Simulation summary

Q: What does HSE06 hybrid DFT give for Ta5Nb (R-3m)?
A: The cell volume per atom is 19 Å³ per atom.

Q: What does r2SCAN+D3(BJ) give for ZrTiSnS6 (R3)?
A: The calculated minimum direct band gap is 1.079 eV.

Task: estimate the r2SCAN+SOC result for a neutral native N interstitial in Y3Sc5N8 (Cm) (32-atom cell, μi = μi(pure element)) (remark: doubtful: it includes the strain energy of another functional's geometry).
Answer: formation energy E_f 2.7 eV

Q: What does HSE06 hybrid DFT give for a Sb dopant on a Ge site (site 3 of 3) in La2Pt3AgGe4 (C222) (substitution level 1/12)?
A: The N(E) within ~0.4 eV of EF is 0.326 states/eV per atom.

Task: estimate the DFT (PBEsol) result for Ag4Zn4AlGa3Te12 (P1).
Answer: enthalpy of mixing ΔH_mix from the Cm end members AgZnGaTe3 and AgZnAlTe3 0.140 meV per atom

Task: estimate the optPBE-vdW result for the (101) surface plane of TiNi2Si3 (I4/mmm) (3.7 Å thick film) (remark: doubtful: it includes the strain energy of another functional's geometry).
Answer: γ_surf 1.9 J/m^2

Task: estimate the SevenNet-0 (machine-learned potential) result for a neutral Pt-on-Rh antisite in Sc2Rh4Pt2B (I4/mmm) (36-atom cell, μi = μi(pure element)).
Answer: formation energy E_f -0.4 eV

Task: estimate the HSE06 hybrid DFT result for the (100) surface plane of Cd4HgS4Te (Imm2) (8.5 Å thick film).
Answer: calculated Eg 1.6 eV

Task: estimate the BEEF-vdW result for a Zn dopant on an Al site (site 2 of 3) in Ba7Al10 (R-3m) (substitution level 1/20) (remark: doubtful: it includes the strain energy of another functional's geometry).
Answer: energy of substitution 0.1 eV

Q: What does DFT-LDA give for Sc4CNO2 (I4/mmm)?
A: The calculated Eg is 0.0 eV.

Task: estimate the vdW-DF-C09 result for an Al dopant on a Sn site (site 5 of 5) in SiSn (Cm) (substitution level 1/15) (remark: doubtful: it includes the strain energy of another functional's geometry).
Answer: energy of substitution 0.2 eV

Task: estimate the DD-RSH-CAM+SOC result for Ge7SSe2Te4 (Cm).
Answer: calculated largest gap near EF 0.367 eV and calculated E_gap (HOMO-LUMO) 0.367 eV

Task: estimate the AM05 result for Zr5SeS3 (Cm) (remark: doubtful: it includes the strain energy of another functional's geometry).
Answer: enthalpy of mixing ΔH_mix from the I4/m end members Zr5Se4 and Zr5S4 1.129 meV per atom

Task: estimate the SevenNet-0 (machine-learned potential) result for the (110) surface plane of V3Fe2 (P4/mmm) (6.1 Å thick film).
Answer: γ_surf 2.1 J/m^2

Q: What does PET-MAD-S 1.6 (machine-learned potential) give for a C dopant on a P site (site 2 of 2) in Al3NPAs (P1) (substitution level 1/8)?
A: The energy of substitution is 1.4 eV.

Task: estimate the PET-OMat-S (machine-learned potential) result for ScNi2Ge3 (I4/mmm).
Answer: VRH shear modulus G 45.39 GPa, Young's modulus (Voigt–Reuss–Hill average) 120.2 GPa, c11 173.0 GPa, c12 54.40 GPa, c13 95.20 GPa and c33 211.2 GPa